First-principles data

With PET-MAD-S 1.6 (machine-learned potential), we obtain for Ag<sub>2</sub>CuSn (space group Pmn2<sub>1</sub>) (-1.2% biaxial strain in the (001) plane) an E<sub>strained</sub> − E<sub>unstrained</sub> of 1.439 meV/atom and an average in-plane normal stress (+ tensile, − compressive) of -1.107 GPa. With optB88-vdW, we obtain for W<sub>2</sub>MoSi<sub>6</sub> (space group C222) (-1.5% uniaxial strain along [001]) an E<sub>strained</sub> − E<sub>unstrained</sub> of 3.140 meV/atom and a uniaxial tensile stress (negative in compression) of -4.944 GPa. With PET-OMAD-S (machine-learned potential), we obtain for Mg<sub>3</sub>N<sub>2</sub>O<sub>8</sub> (space group P2<sub>1</sub>/c) (+2% uniaxial strain along [001], other dimensions held) an E<sub>strained</sub> − E<sub>unstrained</sub> of 1.765 meV/atom and a uniaxial tensile stress (negative in compression) of 2.647 GPa. Calculations on CdAs<sub>2</sub>O<sub>6</sub> (space group P-31m) (+3% biaxial strain in the (0001) plane, other dimensions held) with DFT-PBEsol yield an E<sub>strained</sub> − E<sub>unstrained</sub> of 26.43 meV/atom and an average in-plane normal stress (+ tensile, − compressive) of 12.23 GPa. Calculations on Al<sub>3</sub>PAs<sub>2</sub> (space group I-4m2) (+3.6% uniaxial strain along [001]) with DFT-PBE yield an E<sub>strained</sub> − E<sub>unstrained</sub> of 7.153 meV/atom and a uniaxial tensile stress (negative in compression) of 2.946 GPa. Calculations on MnP<sub>2</sub>FeO<sub>6</sub> (space group R3) (-1.5% biaxial strain in the (0001) plane) with MACE-MPA-0 (machine-learned potential) (remark: doubtful: it relaxed to a cell whose proportions differ from the given one's by over 8%) yield an E<sub>strained</sub> − E<sub>unstrained</sub> of 1.714 meV/atom and an average in-plane normal stress (+ tensile, − compressive) of -0.810 GPa. Calculations on a sheet of SbI3 (+0.8% biaxial strain in its plane) with DFT (LDA) yield an E<sub>strained</sub> − E<sub>unstrained</sub> of 0.562 meV/atom and an average in-plane stress σ<sub>2D</sub> (+ tensile, − compressive) of 0.186 N/m. Calculations on a two-dimensional crystal of InS (+4.5% uniaxial strain along a shortest lattice vector, other dimensions held) with DFT-PBEsol yield an E<sub>strained</sub> − E<sub>unstrained</sub> of 11.47 meV/atom and a uniaxial membrane stress (negative in compression) of 2.489 N/m. With EAM (force field), we obtain for Fe<sub>3</sub>Pt<sub>2</sub>Ni<sub>5</sub> (space group C2/m) (+4.5% biaxial strain in the (001) plane) an E<sub>strained</sub> − E<sub>unstrained</sub> of 10.00 meV/atom and an average in-plane normal stress (+ tensile, − compressive) of 0.262 GPa. Calculations on GeSiO4 (space group Cmmm) (+1.5% uniaxial strain along [100], other dimensions held) with MACE-MPA-0 (machine-learned potential) yield an E<sub>strained</sub> − E<sub>unstrained</sub> of 3.102 meV/atom and a uniaxial tensile stress (negative in compression) of 7.335 GPa. Calculations on Pb<sub>4</sub>C<sub>3</sub>Ge (space group P-4m2) (-3% biaxial strain in the (001) plane) with PET-OMAD-S (machine-learned potential) yield an E<sub>strained</sub> − E<sub>unstrained</sub> of 10.32 meV/atom and an average in-plane normal stress (+ tensile, − compressive) of -2.553 GPa. With PET-OMat-S+D3(BJ) (machine-learned potential), we obtain for CdZnP<sub>2</sub>S<sub>6</sub> (space group C2) (+2% biaxial strain in the (001) plane, other dimensions held) an E<sub>strained</sub> − E<sub>unstrained</sub> of 6.716 meV/atom and an average in-plane normal stress (+ tensile, − compressive) of 2.486 GPa.